Computed values

HSE with spin-orbit coupling, exact exchange interpolated by composition predicts that the GaSb system at a strain level of −1.2 percent has a min(EX, EL) − EΓ of 0.0843 eV.